diamond cubic elemental silicon, substitutional erbium atom, charge state -1, Er relaxed off-center by DFT-PBEsol (remark: from a small supercell, whose images affect the defect strongly; rough, as it relaxed to another structure than r2SCAN's; that move may be an artifact of one k-point; rough, as its distortion may be an artifact of one k-point) → closest Er···Si contact distance among Si atoms adjacent to Er or to its site before relaxation 2.71 angstrom, stretching constant k(Er–Si) for the nearest Si among atoms neighboring Er or its starting site 6.2 eV/Å², erbium–silicon separation (2nd closest Si atom neighbouring Er or its initial position) 2.75 angstrom, spring constant for stretching between erbium and the 2nd closest silicon atom adjacent to it or to its initial position 5.9 eV/Å², 3rd shortest Er–Si distance, counting neighbors of Er and of its unrelaxed position 2.85 angstrom, longitudinal spring constant between erbium and its 3rd nearest silicon atom among the neighbors of its relaxed and initial positions 4.1 eV/Å²